Simulation summary

formula	case	method	remark	min. nonbonded d(N···Co), N in adsorbate, Co in surface [angstrom]
NMe3 adsorbed on Co(0001), with a full layer of H in fcc hollows	not dissociated, surface concentration 1.19E14 cm-2	r2SCAN+rVV10	at best metastable, as a reacted form is lower in r2SCAN+rVV10	3.05